Calculated properties

1. h-BN (space group P6_3/mmc), C replacing N (CN), at the measured lattice, charge 0, spin 1/2, about D3h symmetry, nucleus: B with 3 N at 1.44 to 1.45 Å, 3.85 Å from the atom with the most spin, mean of 6 alike: hybrid DFT (HSE06) quadrupole coupling eQVzz/h of ¹¹B 3.75 MHz, field-gradient asymmetry η 0.02, net spin on the atom (in its Voronoi cell) 0.000 electrons, net p spin on the atom (in its PAW sphere) -0.001 electrons